Calculated properties

At the LDA level, As substituting for O (site 4 of 4) in SrGa4O7 (space group C2/c) (1 in 14) (remark: doubtful) shows a total spin moment per cell of 0.500 μ_B and a maximum local spin moment of 0.287 μ_B. According to PBE0, a substitutional rhenium impurity at the zinc site (ReZn) in indium gallium zinc oxide (space group R3m) (1/4 substitution) (remark: doubtful) has a total spin moment per cell of 0.250 μ_B and a maximum local spin moment of 0.036 μ_B. At the PBEsol+SOC level, Fe substituting for Ag in AgNCO (space group Cmcm) (1 in 8) shows a total spin moment per cell of 2.998 μ_B, a maximum local spin moment of 2.909 μ_B and a maximum absolute local orbital moment of 0.070 μ_B. According to r²SCAN, a substitutional silver impurity at the copper site (AgCu) in Rb₂CuCl₂Br₂ (space group P2₁/c) (1/4 substitution) (remark: doubtful: the moment doesn't fit the electron count, so bands are partly filled on this k-mesh) has a total spin moment per cell of 2.394 μ_B and a maximum local spin moment of 0.491 μ_B. According to PBEsol, Sn substituting for V in BaV2P4O14 (space group P-1) (1 in 4) has a total spin moment per cell of 7 μ_B and a maximum local spin moment of 1.862 μ_B. At the r²SCAN level, a neutral missing copper atom (VCu) in SrCuInSe₃ (space group P2₁/m) (24-atom supercell) (remark: doubtful) shows a total spin moment per cell of 0.333 μ_B and a maximum local spin moment of 0.052 μ_B. According to r²SCAN, a substitutional barium impurity at the cesium site (BaCs) in CsKPdH₄ (space group I4̄m2) (1/4 substitution) (remark: doubtful) has a total spin moment per cell of 0.140 μ_B and a maximum local spin moment of 0.008 μ_B. At the HSE06 level, a neutral missing nitrogen atom (VN) in Ti₃AuN (space group Pm3̄m) (35-atom supercell) shows a total spin moment per cell of 7.66 μ_B and a maximum local spin moment of 0.871 μ_B. According to PBEsol, a substitutional nitrogen impurity at the oxygen site (NO) in CaOF (space group C2/m) (12.5% N-doped) has a total spin moment per cell of 1 μ_B and a maximum local spin moment of 0.353 μ_B. According to r²SCAN, a neutral cesium-on-strontium antisite (CsSr) in Cs₂Sr₂AsSb (space group P4mm) (24-atom supercell) has a total spin moment per cell of 1 μ_B and a maximum local spin moment of 0.241 μ_B. At the HSE06 level, a substitutional tellurium impurity at the bismuth site (TeBi) in Rb₂KAu₃Bi₂ (space group R3̄m) (1/8 substitution) (remark: doubtful) shows a total spin moment per cell of 0.250 μ_B and a maximum local spin moment of 0.028 μ_B. According to rVV10, a substitutional tungsten impurity at the antimony site (WSb) (site 2 of 2) in hexagonal GST147 (space group P3̄m1) (1/16 substitution) has a total spin moment per cell of 3 μ_B and a maximum local spin moment of 1.732 μ_B. According to optPBE-vdW, La substituting for Ba (site 2 of 4) in Ba5CrN5 (space group C2/m) (1 in 20) has a total spin moment per cell of 0.999 μ_B and a maximum local spin moment of 0.039 μ_B. According to PBEsol, a neutral gallium-on-copper antisite (GaCu) in PdCuGaO₄ (space group Imma) (28-atom supercell) (remark: doubtful) has a total spin moment per cell of 0.118 μ_B and a maximum local spin moment of 0.022 μ_B. At the rev-vdW-DF2 level, a substitutional phosphorus impurity at the sulfur site (PS) in Sn₃S₂Se₄ (space group P3̄m1) (12.5% P-doped) (remark: doubtful: the moment doesn't fit the electron count, so bands are partly filled on this k-mesh) shows a total spin moment per cell of 0.779 μ_B and a maximum local spin moment of 0.132 μ_B. At the PBEsol level, Be substituting for Si in Fe3Si (space group Fm-3m) (1 in 8) (remark: doubtful) shows a total spin moment per cell of 38.66 μ_B.